{"compound": "Be₂Zn₃S₃Se₂", "space_group": "R3m", "method": "r2SCAN+D3(BJ)", "remark": "doubtful: it includes the strain energy of another functional's geometry", "ΔH_f [eV atom⁻¹]": -0.97}
{"compound": "CdIn₂SiO₆", "space_group": "R3̄", "method": "HSE06", "remark": "doubtful: it includes the strain energy of another functional's geometry", "ΔH_f [eV atom⁻¹]": -1.74}
{"compound": "AcLuSe3", "space_group": "Cmcm", "method": "HSE06", "ΔH_f [eV atom⁻¹]": -2.21}
{"compound": "KZnSb", "space_group": "F4̄3m", "method": "PET-OMat-S (machine-learned potential)", "ΔH_f [eV atom⁻¹]": -0.14}
{"compound": "Ga₅P₄Sb", "space_group": "I4̄", "method": "PBEsol", "ΔH_f [eV atom⁻¹]": -0.33}
{"compound": "La2EuCaMg2", "space_group": "I4/mmm", "method": "HSE06", "ΔH_f [eV atom⁻¹]": -0.08}
{"compound": "MgPO₃", "space_group": "R3̄", "method": "LDA", "remark": "doubtful: it includes the strain energy of another functional's geometry", "ΔH_f [eV atom⁻¹]": -2.25}
{"compound": "Cd4SnS5", "space_group": "I4/mmm", "method": "rev-vdW-DF2", "remark": "doubtful: it includes the strain energy of another functional's geometry", "ΔH_f [eV atom⁻¹]": -0.64}
{"compound": "CuSn₂Sb", "space_group": "R3m", "method": "BEEF-vdW", "remark": "doubtful: it includes the strain energy of another functional's geometry", "ΔH_f [eV atom⁻¹]": 0.13}
{"compound": "Hf₃SnSe₈", "space_group": "P2", "method": "HSE06", "remark": "doubtful: it includes the strain energy of another functional's geometry", "ΔH_f [eV atom⁻¹]": -1.06}
{"compound": "CoNi₂Pd", "space_group": "R3̄m", "method": "PET-OMat-S (machine-learned potential)", "ΔH_f [eV atom⁻¹]": 0.05}
{"compound": "Au₂AgGa₂", "space_group": "P3̄m1", "method": "LAK", "remark": "doubtful: it includes the strain energy of another functional's geometry", "ΔH_f [eV atom⁻¹]": -0.09}